DFT results

SCAN predicts that a sheet of As2Se3 has a conduction band minimum below the vacuum level of 4.38 eV.